Calculated properties

YLaTe$_{6}$, neutral Te vacancy defect (next to 4 Te and 2 Y) in a sheet, 32-site supercell / DFT (PBEsol) (remark: doubtful) / work function: 4.99 eV
Ti$_{3}$ZrN$_{4}$ (010) (space group C2/m), film thickness 7.6 Å / r2SCAN+D3(BJ) / work function: 2.76 eV